crystal  system  method  remark  solute binding energy at the most stable site relative to a substitutional site in bulk Mo, negative if bound [eV]
Pd solute at the Σ5(310)[001] STGB in bcc Mo  one segregated atom for every 0.78 nm² of boundary  RPBE  the same calculation in r2SCAN missed its lab check  -0.77